Relaxed structures from a DFT study of the aqueous cleavage of the Si-N bond of Si(CH2SiH3)(OH)2-NHSiH3 (a cluster model of SiCN) by HF with H3PO4; 3 further explicit waters, its parts already together

They can include metastable forms and fragments. Learned potentials proposed many of the starting structures.

The reactants' complex (1 C, 1 F, 21 H, 1 N, 9 O, 1 P and 3 Si atoms, singlet), relaxed in B3LYP-D4 in a continuum of water:
37
pbc="F F F"
O -0.966 0.81 0.166
Si -1.057 -0.803 0.393
O -0.479 -1.33 1.804
C -2.756 -1.406 0.071
Si -4.084 -0.927 1.313
N 0.037 -1.529 -0.899
Si 0.765 -3.175 -0.589
F 2.062 0.046 -1.383
O 0.594 3.735 -1.277
P 0.233 2.883 -2.557
O -0.037 3.764 -3.712
O 1.42 1.906 -2.848
O -1.042 2.017 -2.201
O 2.974 0.795 0.898
O 1.907 -0.865 2.755
O 0.896 2.447 1.007
H -1.031 1.541 -1.321
H 0.445 -1.137 2.161
H -3.066 -1.03 -0.921
H -2.73 -2.508 0.005
H -3.781 -1.5 2.648
H -4.173 0.549 1.441
H -5.402 -1.443 0.865
H 0.852 -0.855 -1.092
H 1.318 -3.627 -1.881
H 1.811 -2.972 0.427
H -0.324 -4.05 -0.115
H 0.793 2.947 1.831
H 0.74 3.248 -0.409
H -0.48 -1.548 -1.791
H 1.655 1.139 -2.191
H 3.902 1.071 0.858
H 2.723 0.48 -0.018
H 2.389 -0.3 2.101
H 2.406 -1.696 2.794
H -0.264 1.387 0.594
H 1.75 1.938 1.071

The products' complex (1 C, 1 F, 21 H, 1 N, 9 O, 1 P and 3 Si atoms, singlet), relaxed in B3LYP-D4 in a continuum of water:
37
pbc="F F F"
O -0.751 0.076 -2.462
Si -1.126 -1.184 -1.503
O -0.768 -0.953 0.07
C -2.901 -1.62 -1.689
Si -4.175 -0.347 -1.162
N -1.701 0.801 2.087
Si -2.183 -0.233 3.505
F -0.211 -2.439 -1.998
O 1.4 2.166 -0.058
P 1.715 1.277 1.231
O 0.839 1.776 2.343
O 3.22 1.591 1.635
O 1.584 -0.191 0.861
O 1.805 0.933 -2.395
O 5.023 0.642 -0.058
O 3.144 -1.029 -1.144
H 0.181 0.415 -2.496
H 0.168 -0.692 0.353
H -3.085 -1.865 -2.75
H -3.088 -2.543 -1.111
H -5.547 -0.868 -1.394
H -4.037 -0.03 0.282
H -4.017 0.913 -1.934
H -0.761 1.275 2.241
H -2.337 0.681 4.652
H -3.447 -0.895 3.134
H -1.072 -1.186 3.68
H 2.546 -0.862 -0.365
H 1.602 1.739 -0.939
H -2.388 1.528 1.85
H -1.557 0.213 1.234
H 3.919 1.231 1.005
H 2.377 0.164 -2.139
H 4.508 -0.069 -0.509
H 5.749 0.185 0.394
H 2.244 1.381 -3.134
H 3.125 -1.982 -1.318

An intermediate (1 C, 1 F, 21 H, 1 N, 9 O, 1 P and 3 Si atoms, singlet), relaxed in B3LYP-D4 in a continuum of water:
37
pbc="F F F"
O -0.195 -1.199 -1.878
Si 0.235 -1.414 -0.263
O 0.687 -0.066 0.629
C -0.039 -3.026 0.64
Si 0.487 -2.963 2.437
N -1.687 -0.825 0.103
Si -2.97 -1.502 -0.96
F 1.858 -1.773 -0.674
O -0.43 1.978 1.718
P -1.095 3.033 0.755
O 0.057 3.89 0.103
O -1.792 2.223 -0.401
O -2.039 3.899 1.493
O 1.907 2.598 -1.244
O -0.381 1.537 -2.398
O 3.226 0.925 0.487
H 0.481 -1.496 -2.506
H 1.646 0.16 0.609
H 0.56 -3.813 0.154
H -1.089 -3.358 0.618
H -0.336 -1.981 3.193
H 1.913 -2.567 2.568
H 0.319 -4.29 3.087
H -1.895 -1.01 1.091
H -2.623 -2.892 -1.316
H -4.24 -1.483 -0.199
H -3.074 -0.634 -2.147
H 3.567 1.347 1.292
H -0.002 1.165 1.279
H 0.784 3.393 -0.391
H -1.728 0.202 0.023
H 0.512 1.851 -2.125
H 2.526 3.169 -1.724
H -0.339 0.556 -2.317
H -1.221 1.972 -1.232
H 2.457 2.019 -0.662
H 3.952 0.372 0.158
